DFT results

crystal & case & method & remark & Bader charge of N (ground state) [e] & Bader charge of N (with the core hole, counting its charge) [e] & adsorbate's gain of Bader electrons with the core hole (which overstates the charge transfer) \\
\hline
AlN(0001) surface with three F atoms per four surface Al atoms & N atom (bonded to 3 H, and to Al of the surface; donating 3 H bonds to F) of intact adsorbed NH3, coverage 1.00 per nm² & r²SCAN on r²SCAN+rVV10 geometries & the slab has an unscreened polarization field; a bond of the surface opens & -1.49 & -1.43 & 0.17 \\
OH-terminated amorphous HfO$_2$ (6.7 OH nm⁻²) & N atom (bonded to H, and to O and 2 Hf of the surface) of intact adsorbed NH, coverage 0.84 per nm² & r²SCAN on r²SCAN+rVV10 geometries & one small patch, and a learned potential made the glass; a bond of the surface opens & -0.83 & -0.81 & 0.71 \\
uncovered (100) face of Si$_{0.5}$Ge$_{0.5}$, reconstructed into asymmetric dimers with primitive (2×2) periodicity & N atom (bonded to 2 C and Hf, and to Si of the surface) of intact adsorbed HfCp(NMe2)3, coverage 0.82 per nm² & r²SCAN on r²SCAN+rVV10 geometries & one random arrangement of the alloy; partly dissociated, with a bond stretched by over 18%; at best metastable, as a reacted form is lower & -1.48 & -1.32 & 0.22 \\
OH-terminated amorphous Ta$_2$O$_5$ (4.7 OH nm⁻²) & N atom (in C6H16HfN2; bonded to 2 C and Hf; one of 2 alike) of the adsorbed product of the step O-H* + O-Hf(NEtMe)3* → (O)2Hf(NEtMe)2* + HNEtMe (earlier: Hf(NEtMe)4 binds at O-H and loses NEtMe as HNEtMe), coverage 0.79 per nm² & r²SCAN on r²SCAN+rVV10 geometries & one small patch, and a learned potential made the glass; the surface is metastable, as it has a lower form; the product may have lower forms & -1.28 & -1.19 & 0.17 \\